Computed values

We ran RS-DDH on Na$_2$ThP$_2$ [P$\bar{3}$m1] and found that its calculated smallest valence-to-conduction band gap at the same k-point is 2.331 eV.